{"formula": "Sr2HfO4", "sg": "Pbam, no. 55", "xc": "r2SCAN meta-GGA", "mean atomic volume [Å^3/atom]": 15}
{"formula": "HfTaAl2", "sg": "Cmmm, no. 65", "xc": "SCAN", "mean atomic volume [Å^3/atom]": 17}
{"formula": "In3GaAs4", "sg": "P-4m2, no. 115", "case": "(110) biaxial strain, ε = +1.5%", "xc": "BEEF-vdW", "mean atomic volume [Å^3/atom]": 29}
{"formula": "AgCu2GaO4", "sg": "I-42m", "xc": "SevenNet-0 (machine-learned potential)", "mean atomic volume [Å^3/atom]": 12}
{"formula": "titanium monoarsenide (TiAs)", "sg": "P-6m2, no. 187", "xc": "AM05", "mean atomic volume [Å^3/atom]": 17}
{"formula": "BaHfSb2", "sg": "C2/m, no. 12", "xc": "SevenNet-l3i5 (machine-learned potential)", "mean atomic volume [Å^3/atom]": 32}
{"formula": "TaZnAl", "sg": "P4/nmm, no. 129", "xc": "optB86b-vdW", "mean atomic volume [Å^3/atom]": 17}
{"formula": "LaY2Cd", "sg": "Pmm2, no. 25", "xc": "DFT (PBEsol)", "mean atomic volume [Å^3/atom]": 29}